Calculated properties

We ran r2SCAN on HSE06 geometries on N on the B site in hexagonal BN (at the measured lattice, charge +1, spin 1/2, about D3h symmetry, nucleus: B with 3 N at 1.45 Å, 3.63 Å from the atom with the most spin, mean of 6 alike) and found that its ¹¹B quadrupolar coupling constant CQ is 3.74 MHz and its integrated spin magnetization in the atom's Voronoi volume is 0.001 electrons.